Simulation summary

We ran MACE-MPA-0 (machine-learned potential) on PbSnBi₂ (R3m) (remark: doubtful: it relaxed to a cell whose proportions differ from the given one's by over 8%) and found that its cell volume per atom is 35.0 A^3/atom.
When Ti₃VSi₄ (Pmmm) is calculated with GGA-PBE, the cell volume per atom is 14.3 A^3/atom.